{"compound": "PbCd5Se6", "space_group": "R3", "method": "DFT (LDA)", "atomic volume [Å³ per atom]": 28.9}
{"compound": "Nb2Pt3", "space_group": "Immm", "method": "DFT-r2SCAN", "density of states N(E) averaged over approximately E_F ± 0.2 eV [states/eV per atom]": 0.551}
{"compound": "Ba3Sc2ZrO9", "space_group": "P-3m1", "method": "DFT (LDA)", "density of states N(E) averaged over approximately E_F ± 0.4 eV [states/eV per atom]": 0.812}
{"compound": "Rh2CuV", "space_group": "Fm-3m", "method": "DFT-r2SCAN", "formation enthalpy [eV/atom]": -0.33}